Simulation summary

O$_{28}$SbTa$_7$Zn$_8$ (Cm, No. 8) by r2SCANh => formation energy per atom -2.4 eV per atom
CCdTi$_2$ MAX phase by PBEsol => formation energy per atom -0.6 eV per atom
Sc2GeTe4 (C2/m) by r2SCANh => formation energy per atom -1.0 eV per atom
ErInO3 (P63cm) by r2SCAN => formation energy per atom -2.9 eV per atom